r2SCAN+U predicts that Cs2KNiF6 [I4/mmm, tetragonal] has a volume of 18 Å³/atom.
r2SCAN+rVV10 predicts that C10H10Cl5FeN2 [Ama2] has an electron effective mass m_n* (density of states) of 22 m_e, a N_c at 300 K of 2.5e+21 cm^-3, a separation between the lowest conduction band and the next one of the same spin of 0.00 eV, a hole effective mass of 3.1 m_e, a DOS effective mass m*_DOS (holes) of 8.2 m_e and a 300 K effective density of valence-band states N_V of 5.9e+20 cm^-3.